First-principles data

## PtPdGe₂(100) slab (space group Pmn2₁), d_slab = 5.5 Å
GGA-PBEsol results
average nearest-neighbor distance ⟨d_NN⟩: 2.459 Å
z_max − z_min of the slab's atomic positions: 3.585 Å
minimum distance between any two atoms: 2.444 Å

## GaSbTe3 (space group R3m), sheet, 1 layer
PBE+D3(BJ) results
average nearest-neighbor distance ⟨d_NN⟩: 2.888 Å
vertical distance between the top and bottom atoms: 7.041 Å
a-axis length: 4.104 Å

## Sb2SeTe2 (space group Pm), (010) surface, 6.3 Å film
GGA-PBE results
average nearest-neighbor distance ⟨d_NN⟩: 2.758 Å
z_max − z_min of the slab's atomic positions: 4.753 Å
minimum distance between any two atoms: 2.608 Å

## AlZnPd, film with its surfaces parallel to the (110) planes, about 8 Å thick, with gallium in place of the outermost zinc
GGA-PBEsol results
average nearest-neighbor distance ⟨d_NN⟩: 2.489 Å
vertical distance between the top and bottom atoms: 6.416 Å
nearest-neighbour distance from a substitution site to the rest of the slab: 2.468 Å

## ordered TlCl₀.₅Br₀.₅(112̄0) slab (space group R3̄m), d_slab = 9.1 Å
GGA-PBEsol results
average nearest-neighbor distance ⟨d_NN⟩: 2.986 Å
z_max − z_min of the slab's atomic positions: 6.966 Å
minimum distance between any two atoms: 2.940 Å

## ZnSiP2 (space group P3m1), (11-20) surface, 7.6 Å film
GGA-PBE results
average nearest-neighbor distance ⟨d_NN⟩: 2.235 Å
z_max − z_min of the slab's atomic positions: 6.581 Å
minimum distance between any two atoms: 2.133 Å

## AlGaIn₂P₄(010) slab (space group Cm), d_slab = 6.0 Å
GGA-PBEsol results
average nearest-neighbor distance ⟨d_NN⟩: 2.382 Å
z_max − z_min of the slab's atomic positions: 4.561 Å
minimum distance between any two atoms: 2.304 Å

## FeNiB2 (space group Pmn21), (010) surface, 15.6 Å film
GGA-PBE results
remark: doubtful
average nearest-neighbor distance ⟨d_NN⟩: 1.953 Å
z_max − z_min of the slab's atomic positions: 14.44 Å
minimum distance between any two atoms: 1.800 Å

## AlIn₄P₃As₂(010) slab (space group Cm), d_slab = 6.2 Å
GGA-PBEsol results
average nearest-neighbor distance ⟨d_NN⟩: 2.487 Å
z_max − z_min of the slab's atomic positions: 4.835 Å
minimum distance between any two atoms: 2.329 Å

## In₂Sb₂Te₃Se₃, free-standing 2D crystal
GGA-PBE results
average nearest-neighbor distance ⟨d_NN⟩: 2.833 Å
vertical distance between the top and bottom atoms: 7.322 Å
a-axis length: 4.158 Å
lattice parameter b: 7.201 Å
mean separation ⟨d⟩ between tellurium and its 3 closest neighbors: 2.975 Å
mean separation ⟨d⟩ between selenium and its 3 closest neighbors: 2.840 Å

## Nb, (110) film, about 9 Å thick, with Ti for the outermost Nb
GGA-PBE results
average nearest-neighbor distance ⟨d_NN⟩: 2.728 Å
vertical distance between the top and bottom atoms: 6.712 Å
nearest-neighbour distance from a substitution site to the rest of the slab: 2.728 Å

## InGaSSe (space group R3m), sheet, 2 layers
PBE+D3(BJ) results
average nearest-neighbor distance ⟨d_NN⟩: 2.508 Å
vertical distance between the top and bottom atoms: 13.05 Å
mean spacing of neighbouring layers: 8.033 Å